Simulation summary

formula  case  method  remark  result
Zr substituting for Ni at the type-A NiSi₂(111)/Si(111) interface  1.95·10¹⁴ at./cm²  r2SCAN  another sort of site lies lower; an idealized interface; this method failed its lab check  dopant energy at the interface relative to that in bulk NiSi₂ -0.98 eV; ΔΦBn (doped − undoped) -0.34 eV
Si→B substitution at the Er₃Si₅(0001)/Si(111) junction interface  0.65·10¹⁴ at./cm²  r2SCAN  another sort of site lies lower; the reference site may not be converged; an idealized interface; this method failed its lab check  segregation energy from bulk Si -0.41 eV; dopant energy at the interface relative to that in bulk Er₃Si₅ -0.06 eV
Si→Se substitution at the TiSi(101)/Si(001) junction interface  1.69·10¹⁴ at./cm²  r2SCAN  a nearly equal site gives another shift; an idealized interface; this method failed its lab check  segregation energy from bulk Si -1.45 eV; dopant energy at the interface relative to that in bulk TiSi -0.61 eV; transfer energy from bulk Si to bulk TiSi -0.84 eV; ΔΦBn (doped − undoped) -0.01 eV
Si→Ga substitution at the NiSi(001)/Si(001) junction interface  1.12·10¹⁴ at./cm²  HSE06  the contact is strongly strained; an idealized interface; the same calculation in r2SCAN failed its lab check  segregation energy from bulk Si -1.47 eV; dopant energy at the interface relative to that in bulk NiSi -0.55 eV; transfer energy from bulk Si to bulk NiSi -0.92 eV
Ti substituting for Ni at the NiSi(001)/Si(001) interface  1.12·10¹⁴ at./cm²  r2SCAN  the contact is strongly strained; an idealized interface; this method failed its lab check  dopant energy at the interface relative to that in bulk NiSi -1.86 eV
NiSi(101)/Si(111), O interstitial at the interface  1.95·10¹⁴ at./cm²  HSE06  another sort of site lies lower; an idealized interface; the same calculation in r2SCAN failed its lab check  segregation energy from bulk Si -0.58 eV; dopant energy at the interface relative to that in bulk NiSi -3.15 eV; transfer energy from bulk Si to bulk NiSi 2.58 eV; ΔΦBn (doped − undoped) 0.00 eV
Al substituting for Si at the type-A NiSi₂(111)/Si(111) interface  0.49·10¹⁴ at./cm²  r2SCAN  an idealized interface; this method failed its lab check  segregation energy from bulk Si -1.55 eV; dopant energy at the interface relative to that in bulk NiSi₂ 0.40 eV; ΔΦBn (doped − undoped) 0.02 eV
Se substituting for N at the In₀.₂₅Ga₀.₇₅N/GaN(0001) heterointerface  0.95·10¹⁴ at./cm²  r2SCAN  -  dopant energy at the interface relative to that in bulk GaN -0.78 eV; dopant energy at the interface relative to that in bulk In₀.₂₅Ga₀.₇₅N -0.18 eV